[PBEsol ΔSCF on r2SCAN+rVV10 geometries] (2×2)-O_hcp/Ru(0001) at θ_O = 0.25, Br atom (bonded to Hf, and to 3 Ru of the surface; one of 2 alike) of intact adsorbed HfBr4, coverage 0.99 × 10¹⁴ cm⁻² (remark: its lab check passed, but had no case like this; partly dissociated, with a bond stretched by over 18%; a bond of the surface opens): Br 3d5/2 core-level binding energy relative to EF (calibrated against one experimental peak) = 69.44 eV
[HSE06 ΔSCF on r2SCAN+rVV10 geometries] β-Si3N4 (0001) with surface densities of 6.0 nm⁻² for NH2 and 6.0 nm⁻² for NH, Br atom (bonded to Br, and to N of the surface; accepting an H bond from N) of intact adsorbed Br2, coverage 0.67 × 10¹⁴ cm⁻² (remark: its lab check passed, but had no case like this; less sure, as electrons probably drifted into a level that the hole pulls down): Br 3d5/2 BE (vs. E_vac of the adsorbate-free surface, one-point calibration to experiment) = 73.99 eV
[PBEsol ΔSCF on r2SCAN+rVV10 geometries] adsorbate-free Cu(111), Br atom (in BBr2; bonded to B) of reacted BBr3 (split into BBr2 (on Cu) and Br (on Cu)), coverage 1.14 × 10¹⁴ cm⁻² (remark: its lab check passed, but had no case like this; other products may be lower): Br 3d5/2 core-level binding energy relative to EF (calibrated against one experimental peak) = 69.26 eV
[r2SCAN ΔSCF on r2SCAN+rVV10 geometries] hydroxylated α-cristobalite SiO2(101) (single silanols, 4.9 OH/nm²), Br atom (bonded to Ti; one of 4 alike) of intact adsorbed TiBr4, coverage 0.61 × 10¹⁴ cm⁻² (remark: its lab check passed, but had no case like this): Br 3d5/2 BE (vs. E_vac of the adsorbate-free surface, one-point calibration to experiment) = 74.92 eV
[HSE06 ΔSCF on r2SCAN+rVV10 geometries] hydroxylated α-Al2O3(0001) slab carrying 15.3 bridging OH groups per square nanometer of surface, Br atom (bonded to 3 F, and to O of the surface) of intact adsorbed BrF3, coverage 0.73 × 10¹⁴ cm⁻² (remark: its lab check passed, but had no case like this; less sure, as electrons probably drifted into a level that the hole pulls down): Br 3d5/2 BE (vs. E_vac of the adsorbate-free surface, one-point calibration to experiment) = 78.62 eV